{"formula": "Nb2RuCo3", "sg": "P63/mmc", "xc": "HSE", "DOS within ~0.4 eV of E_F [states/eV per atom]": 0.633, "spin polarisation in the vicinity of the Fermi level [%]": 1.82, "largest local spin magnetic moment μ_spin [Bohr magnetons]": 2.044}
{"formula": "PdAu₉Ag₂", "sg": "P4/mmm", "case": "Ga_Au (site 3 of 4), 1 out of 36", "xc": "r²SCAN", "DOS within ~0.4 eV of E_F [states/eV per atom]": 0.274}
{"formula": "CaCu₂Zn₃", "sg": "P6/mmm", "case": "neutral V_Zn, supercell of 36 atoms", "xc": "GGA-PBEsol", "DOS within ~0.4 eV of E_F [states/eV per atom]": 0.453}
{"formula": "Ta₂CoAl₃", "sg": "P6₃/mmc", "xc": "SG4", "DOS within ~0.4 eV of E_F [states/eV per atom]": 0.688}
{"formula": "TaMo₃Se₆Te₂", "sg": "Cm", "xc": "r2SCAN+D3(BJ)", "DOS within ~0.4 eV of E_F [states/eV per atom]": 0.362}
{"formula": "PtNi₅Al₆", "sg": "Cmmm", "xc": "GGA-PBEsol", "DOS within ~0.4 eV of E_F [states/eV per atom]": 0.429}
{"formula": "Hf₂ZrRhAu₂Al₃", "sg": "Amm2", "case": "Sc_Zr, 1 out of 4", "xc": "rMS-RPBEl", "DOS within ~0.4 eV of E_F [states/eV per atom]": 0.543}
{"formula": "ordered W₂.₅Mo₂.₅Ge₃", "sg": "P1", "case": "neutral V_Ge (next to 5 Mo and 5 W), supercell of 32 atoms", "xc": "LDA", "DOS within ~0.4 eV of E_F [states/eV per atom]": 0.602}
{"formula": "ScHfMo₄", "sg": "F4̄3m", "case": "Nb_Mo, 1 out of 16", "xc": "BEEF-vdW", "DOS within ~0.4 eV of E_F [states/eV per atom]": 0.908}
{"formula": "Ba2TiNbO6", "sg": "P4/mmm", "case": "neutral Nb interstitial, 30-atom cell", "xc": "r²SCAN", "DOS within ~0.4 eV of E_F [states/eV per atom]": 0.274}
{"formula": "Sr2FeMoO6", "sg": "I4/m", "case": "V substituting for Mo, 1 in 4", "xc": "r2SCAN+rVV10", "DOS within ~0.4 eV of E_F [states/eV per atom]": 0.163, "spin polarisation in the vicinity of the Fermi level [%]": -99.06, "net spin magnetisation per cell [Bohr magnetons]": 17, "largest local spin magnetic moment μ_spin [Bohr magnetons]": 3.893}
{"formula": "Pt2CuAl", "sg": "Pmmm", "case": "neutral Pt vacancy, 32-atom cell", "xc": "HSE", "DOS within ~0.4 eV of E_F [states/eV per atom]": 0.200}
{"formula": "Ru₅AuGa₆", "sg": "Immm", "case": "neutral V_Ga (next to 1 Au, 6 Ga and 7 Ru), supercell of 24 atoms", "xc": "GGA-PBEsol", "DOS within ~0.4 eV of E_F [states/eV per atom]": 0.793}
{"formula": "Cu3Si2", "sg": "R-3m", "case": "neutral Si vacancy, 35-atom cell", "xc": "r²SCAN", "DOS within ~0.4 eV of E_F [states/eV per atom]": 0.290}
{"formula": "Sn2GeSi", "sg": "C2/m", "xc": "LDA", "DOS within ~0.4 eV of E_F [states/eV per atom]": 0.158}
{"formula": "Ca2Pt7GaSi3", "sg": "I-4m2", "case": "neutral Pt vacancy (site 2 of 4), 26-atom cell", "xc": "GGA-PBEsol", "DOS within ~0.4 eV of E_F [states/eV per atom]": 0.290}
{"formula": "BaAu2GaGe", "sg": "I-4m2", "xc": "HSE", "DOS within ~0.4 eV of E_F [states/eV per atom]": 0.398, "VRH shear modulus G [GPa]": 26.34, "VRH-averaged elastic modulus E [GPa]": 69.49, "elastic stiffness coefficient c11 [GPa]": 117.0, "elastic stiffness coefficient c12 [GPa]": 29.79, "elastic stiffness coefficient c13 [GPa]": 50.25}
{"formula": "B20 NiSi", "case": "Be_Ni, 1 out of 16", "xc": "HSE", "DOS within ~0.4 eV of E_F [states/eV per atom]": 0.280}
{"formula": "TaW₃Se₈", "sg": "Imm2", "case": "neutral Ta_W (site 2 of 2), supercell of 24 atoms", "xc": "SOGGA", "DOS within ~0.4 eV of E_F [states/eV per atom]": 0.334}
{"formula": "Ta₄AlC₃ MAX phase", "case": "Cd_Al, x_Cd = 25%", "xc": "OFR2", "DOS within ~0.4 eV of E_F [states/eV per atom]": 0.291}
{"formula": "Ba3V2O3S4", "sg": "P63", "case": "Nb substituting for V (3-fold site), 1 in 4", "xc": "r²SCAN", "DOS within ~0.4 eV of E_F [states/eV per atom]": 0.178, "spin polarisation in the vicinity of the Fermi level [%]": 98.59, "net spin magnetisation per cell [Bohr magnetons]": 3.999, "largest local spin magnetic moment μ_spin [Bohr magnetons]": 1.858}
{"formula": "YAgCu", "sg": "I4mm", "xc": "r²SCAN", "DOS within ~0.4 eV of E_F [states/eV per atom]": 0.385}
{"formula": "Be2Ag4SiGeTe8", "sg": "Amm2", "xc": "GGA-PBEsol", "DOS within ~0.4 eV of E_F [states/eV per atom]": 0.252, "energy of mixing ΔE_mix (reference states: BeAg₂SiTe₄ and BeAg₂GeTe₄, both in space group I4̄2m) [meV atom⁻¹]": 0.832}
{"formula": "AuIn₂", "sg": "P31m", "case": "Pt_Au (site 1 of 2), 1 out of 9", "xc": "HSE12s", "DOS within ~0.4 eV of E_F [states/eV per atom]": 0.351}
{"formula": "Ti₂RhCuAl₈", "sg": "P4/mmm", "case": "Hg_Al (next to 5 Al, 2 Rh and 2 Ti), 1 out of 16", "xc": "GGA-PBEsol", "DOS within ~0.4 eV of E_F [states/eV per atom]": 0.543}
{"formula": "Ti₆Ru₇Al₁₆", "sg": "Fm3̄m", "case": "neutral V_Al (13-fold site), supercell of 29 atoms", "xc": "LAK", "DOS within ~0.4 eV of E_F [states/eV per atom]": 0.535}
{"formula": "Y₂Sc₃", "sg": "I4/mmm", "case": "W_Sc (next to 8 Sc and 4 Y), 1 out of 15", "xc": "GGA-PBEsol", "DOS within ~0.4 eV of E_F [states/eV per atom]": 1.651}
{"formula": "Zr₃Rh₂PdAlIn₂", "sg": "Amm2", "xc": "HSE", "DOS within ~0.4 eV of E_F [states/eV per atom]": 0.388}
{"formula": "Ag2IrCu21", "sg": "P2/m", "xc": "HSE", "DOS within ~0.4 eV of E_F [states/eV per atom]": 0.247, "energy of mixing ΔE_mix (reference states: AgCu₇ and IrCu₇, both in space group Pmmm) [meV atom⁻¹]": 6.126}
{"formula": "alpha-Ta₂C", "sg": "P3̄m1", "case": "Sn_Ta, 1 out of 18", "xc": "r2SCAN+SOC", "DOS within ~0.4 eV of E_F [states/eV per atom]": 0.240}
{"formula": "LaAu4AgGa2", "sg": "R-3m", "xc": "r²SCAN", "DOS within ~0.4 eV of E_F [states/eV per atom]": 0.333}
{"formula": "Nb₂SC MAX phase", "xc": "rSCAN", "DOS within ~0.4 eV of E_F [states/eV per atom]": 0.430}